[MACE-MPA-0 (machine-learned potential)] ZnAu3La2 (space group Pmm2): heat of formation = -0.77 eV atom⁻¹
[r2SCAN+rVV10+SOC] Hf2Sn (space group I4/mcm): heat of formation = -0.37 eV atom⁻¹
[MS-B86bl] In4As3Sb (space group R3m): heat of formation = -0.19 eV atom⁻¹
[r²SCAN] antiperovskite Ba3SnO (space group Pm-3m): heat of formation = -1.64 eV atom⁻¹
[HSE] In4LaY (space group F-43m): heat of formation = -0.54 eV atom⁻¹
[rVV10] ZrSn2F8 (space group C2/m): heat of formation = -3.07 eV atom⁻¹
[LAK] V2ScB6 (space group P6/mmm): heat of formation = -0.79 eV atom⁻¹
[r²SCAN] GaIn2AsSb2 (space group Cm): heat of formation = 0.00 eV atom⁻¹
[mBEEF] La3CoSn (space group Pm-3m): heat of formation = -0.53 eV atom⁻¹
[GGA-PBEsol] GaAuHf4N2 (space group P-6m2): heat of formation = -1.20 eV atom⁻¹
[r²SCAN] ZnMoNbTi (space group P4mm): heat of formation = -0.16 eV atom⁻¹
[TM] InIr2Mg (space group Fm-3m): heat of formation = -0.25 eV atom⁻¹
[HSE] HgP2 (space group I4122) (remark: doubtful: it includes the strain energy of another functional's geometry): heat of formation = 0.01 eV atom⁻¹
[RPA@r2SCAN] MgTaIr2 (space group I4/mmm): heat of formation = -0.62 eV atom⁻¹
[r2SCAN+D3(BJ)] AgCu3Br4 (space group P-43m) (remark: doubtful: it includes the strain energy of another functional's geometry): heat of formation = -0.43 eV atom⁻¹
[optB88-vdW] Ga3In3N4As2 (space group P3m1) (remark: doubtful: it includes the strain energy of another functional's geometry): heat of formation = -0.12 eV atom⁻¹
[SevenNet-l3i5 (machine-learned potential)] Zn2BeTe3 (space group P3m1): heat of formation = -0.43 eV atom⁻¹
[GGA-PBEsol] Cd2InPN4 (space group Pmn21): heat of formation = -0.15 eV atom⁻¹
[RPA@r2SCAN] NaCsAsH (space group P3m1): heat of formation = -0.45 eV atom⁻¹
[r²SCAN] Zn2CuPd (space group Fm-3m): heat of formation = -0.33 eV atom⁻¹
[LAK] Y4PNS2 (space group P2/m): heat of formation = -2.00 eV atom⁻¹
[WC] Sr2AuO2F (space group R-3m) (remark: doubtful: it includes the strain energy of another functional's geometry): heat of formation = -2.46 eV atom⁻¹
[GGA-PBEsol] CdGaAsO (space group R3m): heat of formation = -0.70 eV atom⁻¹
[GGA-PBEsol] Ag2KCl3 (space group Immm): heat of formation = -0.94 eV atom⁻¹